Simulation summary

one La interstitial in porous carbon-doped oxide (SiCOH) with a methyl-to-Si ratio of 2/3, in charge state +1, mean value across supercells by DD-PBE0 on r2SCAN geometries (remark: not checked against measurements; the glass is a bond-switching model; a lower path may be missing; a saddle is unconfirmed) => energy barrier to migrate 10 Å from the most stable site 3.38 eV
Hf₀.₅Zr₀.₅O₂ in the tetragonal P42/nmc structure with Sr replacing 3.12% of the cations, charge-balanced by vacancies on 1.56% of the O sites, epitaxially strained to the (111) plane of the polar phase at -1% biaxial strain, in its own lowest-energy orientation, single Zr₁₆Hf₁₅SrO₆₃ SQS by r2SCAN+rVV10 (remark: the tetragonal cell is distorted, and is tetragonal only on average) => mean bond distance of Sr to its bonded neighbours 2.455 Å, ECN(Zr) 6.5, mean bond distance of Zr to its bonded neighbours 2.145 Å
SiO₂/Si₃N₄ interface, Si atom (bonded to 1 O at 1.62 Å and 3 N at 1.68 to 1.77 Å; bonded to the added O; 2.2 Å into the amorphous Si3N4 from the interface) at interstitial O (charge 0; 2.4 Å into the amorphous Si3N4 from the interface) in a stack by HSE06 ΔSCF (remark: atoms' shifts narrowly missed their lab check; one small model of the interface; atoms move off their sites; the frozen core made Si's shifts 12% too large in test molecules) => Si 2p binding energy shift relative to the average inside the defect-free amorphous Si₃N₄ 0.52 eV
iodine loss from adsorbed SiBr₃I (SiBr₃I* → SiBr₃* + I*) on the Si/Ti-terminated C54-TiSi₂(131) slab with bulk axes a < b < c by RPBE//rev-vdW-DF2 (remark: it probably has a faster way to split; no saddle, as the path falls straight to the products; the top lies below the separated reactants or products) => apparent activation energy along the proposed path, relative to the reactant in the gas phase -1.05 eV
amorphous indium zinc oxide with an atomic In:Zn ratio of 1:5, O atom (bonded to 4 Zn; 3.73 Å from the defect) at interstitial H (charge -1; as H on metal; nearest metals Zn at 1.6 Å, Zn at 1.6 Å, Zn at 2.6 Å, Zn at 2.7 Å and Zn at 2.9 Å) by r²SCAN (remark: such values missed their lab check; a learned potential made the glass; the structure isn't a minimum in HSE06; usually not the lowest form at this charge; includes a lasting rearrangement of the glass) => ¹⁷O NMR quadrupolar coupling parameter C_Q 2.49 MHz, electric field gradient asymmetry parameter 0.19
the aqueous conversion of [WO3(C3H4O3)]²⁻ (distorted trigonal bipyramidal, singlet, ligand bound by 1 alcohol O and 1 carboxyl O) to [WO2(C3H4O3)(OH)2]²⁻ (octahedral, singlet, ligand bound by 1 alcohol O and 1 carboxyl O), balanced by liquid water; ligand, in any protonation state: L-lactate by LC-ωPBE-D3(BJ)/SMD//B3LYP-D4 with no outer waters (remark: not checked against measurements) => standard-state Gibbs free energy change (25 °C) 14.5 kJ mol⁻¹
splitting of surface-bound SiH₃Cl into adsorbed SiH₂Cl and one hydrogen adatom on the silicon-terminated (111) face of NiSi₂ precovered with 9.5 chlorine atoms per square nanometer, simulation cell of 1.15 nm² in the surface plane by RPBE//rev-vdW-DF2 (remark: the surface itself rearranges; the layer rearranges into a higher form than its reference, and a lower one may exist; the reactant is unbound in this method, so this means little) => activation energy from the adsorbed reactant 2.75 eV
MgZnO2 (Pmc21) with Mo on 3.12% of the Zn sites (6.6×10²⁰ cm⁻³), ordered alloy, periodic array of neutral dopants, at the undoped r2SCAN lattice, site symmetry 1, no spin-orbit coupling by r²SCAN (remark: the same calculation in HSE06 missed its lab check; another form is close in energy, and other methods may prefer it) => calculated electron-induced band gap change in the pristine host (jellium model, equal carrier density) -0.014 eV, upward shift of the absorption onset energy (pristine host, same electron density, uniform neutralising background) 0.747 eV, optical effective mass of the undoped host with the same number of electrons added in a jellium background 0.438 m_0, Drude plasma frequency of the pristine host with the same electron concentration and a uniform compensating background 1.44 eV
Al-doped GaAs (F-43m, 6.9×10²⁰ cm⁻³, 3.12% of Ga sites substituted), periodic neutral impurities, r2SCAN lattice of the undoped host, spin-orbit coupling neglected by HSE06 on r2SCAN geometries (remark: not checked against measurements) => relative conduction band velocity at EF assuming one electron per dopant (doped over undoped, with the dopant-array band-folding correction) 0.99, spectral weight retained by the unfolded CB at the energy that one electron per dopant would fill it to 99 %, relative Al weight in conduction-band states at the one-electron-per-dopant filling level 0.8 %, projected weight of the undoped conduction band on the atom to be replaced, at the level one electron per dopant would reach 1.9 %
amorphous-phase Al₃O₃N, reaction Al-O + HCl → Al-Cl + H-O of one molecule with one Al-O bond, search over bonds of this kind, lowest result by r2SCAN+rVV10 (remark: this method missed its lab check on reaction energies; a learned potential made the glass; the search is unsure in glasses with a metal; the attacked bond doesn't fully break) => energy of reaction from the separated gas molecule and glass, negative when energetically favored 0.11 eV
Zn_Hf defect near the interface between amorphous HfO₂ and the amorphous InGaZnO₄ beneath it, interface 2, depth 2.6 Å into a-HfO₂, 6 oxygen neighbors by r²SCAN (remark: one site in one model; a metastable level in HSE06; the glass itself may hold the carrier; includes a wider rearrangement of the stack; the same calculation in HSE06 missed its lab check) => (0/-1) charge transition level above the VBM of amorphous InGaZnO₄ 0.90 eV
hydroxylated α-cristobalite SiO₂(101) (single silanols, 4.9 OH/nm²), band of the rock of CH3 bonded to Si (the highest in wavenumber of 3 such; 3 modes per cell) at the reacting site after the step Hf-O-H* + SiMe3(NMe2) → Hf-O-SiMe3* + HNMe2 (earlier: HfCl4 binds at O-H and loses Cl as HCl, then H2O replaces the grafted group's Cl with OH, releasing HCl (three times)), lateral cell size 1.6 nm² by rev-vdW-DF2 (remark: such values missed their lab check in r2SCAN+rVV10; another conformer than in r2SCAN+rVV10; the product may have lower forms) => harmonic vibrational frequency (intensity-weighted average) 841 1/cm
amorphous In-Ga-Zn-O (In:Ga:Zn = 2:3:1), O atom (bonded to 1 In, 2 Ga and 1 Zn; 3.74 Å from the defect) at interstitial H (charge +1; as a hydroxyl; nearest metals Ga at 2.5 Å, In at 2.6 Å, In at 2.6 Å, In at 2.8 Å and Zn at 3.2 Å) by HSE06 on r2SCAN geometries (remark: such values missed their lab check; a learned potential made the glass; includes a lasting rearrangement of the glass) => ¹⁷O NMR quadrupolar coupling parameter C_Q -1.39 MHz
Ru(NH₂)₂F₃ + NH₃ → Ru(NH₂)₃F₂ + HF (gas-phase protonolysis) by ωB97M-V//ωB97X-D3(BJ) (remark: this method missed its lab check on activation energies) => Δ‡H at 298 K (doublet PES, referenced to separated reactants) 3.9 kJ mol⁻¹
tetragonal (P42/nmc) Hf0.5Zr0.5O2 with Ba on 6.25% of the cation sites and compensating vacancies on 3.12% of the O sites, clamped to the polar phase's (111) plane at +2% biaxial strain, in its own lowest orientation, one quasi-random Hf15Zr15Ba2O62 cell by r²SCAN (remark: the same calculation in r2SCAN+rVV10 missed its lab check; the polar phase is strongly distorted; the tetragonal cell is distorted, and is tetragonal only on average) => energy relative to the polar o-phase (Pca2_1) film 12.2 meV per formula unit
the gas-phase protolysis SiH2(CH3)2 + H2 → SiH3CH3 + CH4 by transition-state theory with Eckart tunneling on PBE0-D3(BJ)//ωB97X-D3(BJ) (remark: the same calculation in ωB97M-V missed its lab check on rates) => log10 k_HPL at 100 °C (k in cm³/molecule/s) -50.2, log10 k_HPL at 200 °C (k in cm³/molecule/s) -42.4, log10 k_HPL at 300 °C (k in cm³/molecule/s) -37.1, log10 k_HPL at 400 °C (k in cm³/molecule/s) -33.4
BF₃/r-SnO₂(110) (clean), intact molecule, surface coverage 0.78 nm^-2 by r2SCAN+rVV10 (remark: not checked against measurements; depends on the slab's thickness; at best metastable, as a reacted form is lower in r2SCAN+rVV10) => adsorption energy, negative when adsorption is favourable -1.07 eV
α-quartz GeO₂, hafnium-hydrogen pair (Hf_Ge–Hᵢ), charge 0, spin 1/2, about C1 symmetry, nucleus: Hf with 4 O at 1.91 to 2.02 Å, part of the defect, 3.07 Å from the atom with the most spin by HSE06 (remark: this charge is never the stable one; the isotropic part lacks core polarization) => ¹⁷⁷Hf principal hyperfine coupling constant (smallest in magnitude) 48.7 MHz, intermediate-magnitude principal value of the ¹⁷⁷Hf hyperfine tensor 49.5 MHz, ¹⁷⁷Hf principal hyperfine coupling constant (largest in magnitude) 65.8 MHz
the transition state for diffusion of B into the Al-terminated θ-CuAl2(001) surface, 1.4 B atoms/nm², between its most stable site up to 2.15 Å deep and that 2.15 to 5 Å deep by rev-vdW-DF2 => B z-coordinate relative to the top atoms of the clean slab (positive towards vacuum) -1.83 Å, shortest B–Al distance 2.11 Å, shortest B–Cu distance 2.30 Å, q_Bader(B) -2.14 e
zinc-blende AlAs [F-43m], vacancy of Al next to interstitial H, charge 0, C3v symmetry, local vibrational mode: the highest of 2, mainly a stretch of As-H by HSE06 at r2SCAN's lattice (remark: the ground state's spin is unsure) => harmonic mode frequency ω (64-site supercell, Brillouin zone sampled at one point) 2187 1/cm
partially Br-exchanged GaN(101̄0) (4.1 NH₂ per nm² replaced by Br), originally with one NH₂ on each top Ga and one H on each top N, reaction NH2(surface) + HBr(g) → Br(surface) + NH3(g), lateral cell area of 0.99 nm² by RPBE//r2SCAN+rVV10 (remark: not checked against measurements) => mean reaction energy between zero coverage and this coverage -0.97 eV, interval-averaged reaction energy (coverage from 2.0/nm² to the current coverage) -0.86 eV
SiH₄(ad) → SiH₃(ad) + H(ad) on Co/Si-terminated CoSi(100) precovered with CO at 3.4 × 10¹⁴ cm⁻², simulation cell of 1.17 nm² in the surface plane by rev-vdW-DF2 (remark: this method missed its lab check on clean surfaces' barriers; it may split as it lands) => activation energy from the adsorbed reactant 0.22 eV
Zn diffusion along the (11-24)[1-100] symmetric tilt grain boundary in hcp Ru by PBEsol (remark: the same calculation in r2SCAN missed its lab check) => segregation energy relative to the most stable site in bulk Ru (negative = favourable) -0.75 eV
diamond cubic Si, interstitial cobalt atom (Coᵢ), charge 0, spin 1/2, about D3d symmetry, nucleus: Si with 4 Si at 2.36 Å, 5.9 Å from the atom with the most spin, mean of 12 alike by DD-PBE0 on HSE06 geometries (remark: not HSE06's ground state) => Voronoi spin population of the atom -0.002 electrons
a shorted capacitor of wurtzite GaN (0001) between VO2-ended SrVO3(001) electrodes, 8 cation planes thick, cubic perovskite SrVO3 strained to fit the film, abrupt single-domain model by PBEsol with a finer k-mesh on r2SCAN+rVV10 geometries (remark: the same calculation in HSE06 missed its lab check; an electrode reconstructed; sensitive to spin; a band edge is near the Fermi level in r2SCAN+rVV10, so carriers may spill into the film; in GaN, electron barriers came out too high and hole barriers too low) => electron SBH at the interface on the tail side of the polarization vector 1.21 eV, Schottky barrier for electrons ΦBn (P toward the contact) -0.25 eV, Schottky barrier for holes ΦBp (P away from the contact) 0.71 eV, hole injection barrier at the electrode to which the polarization points 2.17 eV
single Ti adatom on the Hf(0001) surface by transition-state theory on RPBE with PBEsol's prefactor (remark: the same calculation in r2SCAN+rVV10 missed its lab check on barriers; the slab's magnetism may be an artefact; only a scale, as the barrier is under 3 kT) => adatom hop rate per path along the easy diffusion direction at 25 °C 1.4e+11 s⁻¹, adatom hop rate per path along the easy diffusion direction at 100 °C 2.4e+11 s⁻¹, adatom hop rate per path along the easy diffusion direction at 250 °C 4.2e+11 s⁻¹, adatom hop rate per path along the easy diffusion direction at 400 °C 5.9e+11 s⁻¹
corundum (Al₂O₃), selenium-for-oxygen substitution (SeO), q = +4, Se relaxed off-site to a vacancy–interstitial-like geometry, no electron–phonon scattering, defect density 1e20 cm⁻³, isotropic average by r2SCAN + T-matrix and Boltzmann transport (remark: this method missed its lab check on dopants that give free carriers; the defect's scattering is probably a little low) => κ_lat at 300 K with the defect modeled as a pure force-constant perturbation 25.5 W/(m K)
the reaction Rh(CH2CHCH2)3* → Rh(CH2CHCH2)2* + CH2CHCH2* on Rh(111) precovered with 7.6 CO per nm², 1.57 nm² cell by RPBE//rev-vdW-DF2 (remark: an adsorbed state may be short-lived; the path may rise further; only an estimate, as no saddle converged; the reactant is unbound in this method, so this means little) => activation energy from the adsorbed reactant 0.51 eV
cubic ordered Ga₀.₂₅Al₀.₇₅P [P4̄3m], interstitial hydrogen atom (Hᵢ), chemically ordered alloy by HSE06 => minimum H–P interatomic distance in charge state +1 1.43 Å, minimum H–Al interatomic distance in charge state -1 1.96 Å
amorphous-phase ZnSnO₃, one H2O molecule, lowest-energy site in one cell, centered 1.18 Å from the nearest atom of the pristine glass, shortest contact H–O 1.39 Å by PBE0-D3(BJ) on r2SCAN+rVV10 geometries (remark: not checked against measurements; a learned potential made the glass; bonds of the glass change; for the intact gas, which may also react with the glass; the energy may include a settling of the glass) => dissolution energy (referenced to the free gas, negative if favorable) -0.44 eV
amorphous In-Ga-Zn oxide (In:Ga:Zn = 2:1:3), O atom (of a hydroxyl; neighbours Zn at 2.06 Å (which has 4 O), In at 2.08 Å (5 O), Zn at 2.14 Å (5 O); H at 1.037 Å; 1.04 Å from the defect) at interstitial H (charge +1; as a hydroxyl; nearest metals In at 2.4 Å, Zn at 2.4 Å, Zn at 2.5 Å, Zn at 2.6 Å and Zn at 2.7 Å), 1 eV broadening, energy scale calibrated to ZnO's measured peak by r2SCAN with a full core hole (remark: such values missed their lab check; a learned potential made the glass) => O K-edge absorption threshold (taken at a cross-section of 0.25 Mb) 532.82 eV, center of gravity of the O K-edge absorption from 528 to 548 eV 539.48 eV, oxygen K-edge absorption peak energy (1st of 2 peaks) 537.9 eV, O K-edge absorption peak energy (2nd of 2 peaks) 540.4 eV
cyclo[CH(SiCl)CHCHCHCH] adsorbed on a Sc/Si-terminated ScSi(010) slab (axes c < a < b) by RPBE//rev-vdW-DF2 (remark: the same calculation in rev-vdW-DF2 missed its lab check; some starts fell apart, so it may be short-lived) => reaction energy of formation from gaseous HCl, SiH₄, CH₄ and H₂ 5.84 eV